gallium arsenide in F4̄3m, Sn substituting for Ga at the (110) antiphase boundary, slid along the fault plane from the ideal geometry, net charge +1, vs. the equivalent bulk site by r2SCAN (VASP) (remark: not checked against measurements) → segregation energy at a site with 1 gallium and 3 arsenic neighbours, 0.9 Å from the fault centre -0.271 eV, site energy at 3.0 Å from the fault center with 4 As neighbors -0.005 eV, site energy at 5.0 Å from the fault center with 4 As neighbors -0.001 eV, site energy at 7.0 Å from the fault center with 4 As neighbors -0.009 eV
surface reaction NH₃* + F* → NH₂* + HF* on the Al-terminated RuAl(100) surface by rev-vdW-DF2 → N–H distance in the transition state, breaking bond 1.74 angstrom, H···F distance in the TS geometry (bond making) 0.97 angstrom, TS imaginary mode frequency with a frozen slab (absolute value) 108 cm-1, q_Bader(ads) at the TS -0.92 e, E_ZPE(TS) − E_ZPE(IS) -0.07 eV
indium nitride in P6₃mc, S substituting for N at the I2 intrinsic stacking fault on (0001), in the q = +1 charge state by DFT-r2SCAN (remark: not checked against measurements) → dopant segregation energy at the site closest to the fault plane, taken from the side of the polar fault with the lower dopant energy, negative values meaning segregation is favored -0.014 eV, dopant segregation energy at the most favorable site near the fault, taken from the side of the polar fault with the lower dopant energy, negative values meaning segregation is favored -0.033 eV
single gas-phase pair of neutral Li and O atoms, lowest state found, head-on (180° c.m. scattering), c.m. energies by scalar-relativistic ωB97M-V (remark: not checked against measurements) → minimum internuclear distance at a collision energy of 1000 eV 0.1555 angstrom, minimum internuclear distance at a collision energy of 3000 eV 0.0748 angstrom